Simulation summary

Na2TeCl5 (space group Cmcm) by r2SCAN+rVV10 -> average partial charge on sodium by Bader partitioning 0.89 e, average partial charge on tellurium by Bader partitioning 1.40 e, average partial charge on chlorine by Bader partitioning -0.64 e